Computed values

DFT-r2SCAN gives N6 Na3 Sc1 U2 [C2/m, No. 12] a mean Bader atomic volume of sodium of 8.8 Å3, a mean Bader atomic volume of scandium of 9.6 Å3, a mean Bader atomic volume of uranium of 15.4 Å3 and a mean Bader atomic volume of nitrogen of 16.8 Å3.

DFT-r2SCAN predicts that Na2BeCl4 [Pnma] has a mean Bader atomic volume of sodium of 9.4 Å3, a mean Bader atomic volume of beryllium of 1.8 Å3 and a mean Bader atomic volume of chlorine of 34.8 Å3.